Computed values

Ba₆Ti₄O₁₃(O₂) [No. 129] by r²SCAN+U+rVV10 → shear modulus of elasticity 63 GPa, Young's modulus (Y) 160 GPa